DFT results

Crystal  Symmetry  Functional  Result
monoclinic AgW(PO4)2  C2/m, No. 12  r2SCAN+U  nearest neighbours (P–O) 1.48 Å; nearest neighbours (W–O) 1.95 Å; nearest neighbours (Ag–O) 2.15 Å
Sc2HfZrP4  P2/m  r2SCAN  nearest neighbours (Hf–P) 2.63 Å; nearest neighbours (Sc–P) 2.63 Å; nearest neighbours (Zr–P) 2.65 Å
MgSc6Te8  Fm-3m  r2SCAN+rVV10  nearest neighbours (Sc–Te) 2.92 Å; nearest neighbours (Mg–Te) 2.95 Å
SnPo  R3m  r2SCAN+rVV10  nearest neighbours (Sn–Po) 3.12 Å